Compound  Theory  Result
insertion channel of the SiH2 + H3Si-F reaction  CCSD(T) at the basis limit  insertion TS energy relative to isolated reactants 9.36 kJ/mol; ΔE_r -213.66 kJ/mol
insertion of BF into the H3Ge–GeH3 bond  CCSD(T) at the basis limit  insertion TS energy relative to isolated reactants 131.89 kJ/mol; ΔE_r -131.66 kJ/mol
insertion of Sb(NH2) into the H3Si–SiH3 bond  ωB97M-V (PySCF)  insertion TS energy relative to isolated reactants 0.06 kJ/mol
insertion of SnCl2 into the H3Si–SiH3 bond  ωB97M-V (Psi4)  insertion TS energy relative to isolated reactants 154.83 kJ/mol
the insertion of GeH(NH2) into H3Si-GeH3  r2SCAN (Psi4)  insertion TS energy relative to isolated reactants 50.59 kJ/mol
insertion channel of the AlH + ClH2Si-Cl reaction  ωB97M-V (Psi4, def2-TZVPD)  insertion TS energy relative to isolated reactants 27.59 kJ/mol
the insertion of AlH into H3C-SiH3  CCSD(T) (PySCF, basis: cc-pV(T+d)Z)  insertion TS energy relative to isolated reactants 134.42 kJ/mol
insertion of Si(SiH3)2 into the H3Si–OSiH3 bond  CCSD(T) at the basis limit  insertion TS energy relative to isolated reactants -28.37 kJ/mol; ΔE_r -208.52 kJ/mol
the insertion of Al(OH) into H3C-SiH3  ωB97M-V (PySCF, def2-TZVPD, basis: jun-cc-pV(Q+d)Z)  insertion TS energy relative to isolated reactants 185.71 kJ/mol
insertion channel of the CH(NH2) + H3Si-Cl reaction  CCSD(T) at the basis limit  insertion TS energy relative to isolated reactants -30.39 kJ/mol; ΔE_r -116.98 kJ/mol
insertion of CHBr into the H3Si–SiH3 bond  CCSD(T) at the basis limit  insertion TS energy relative to isolated reactants 2.99 kJ/mol; ΔE_r -399.03 kJ/mol; attacker singlet/triplet gap 28.34 kJ/mol
insertion channel of the AlF + ClH2Si-F reaction  CCSD(T) (Psi4, jul-cc-pV(D+d)Z)  insertion TS energy relative to isolated reactants 83.78 kJ/mol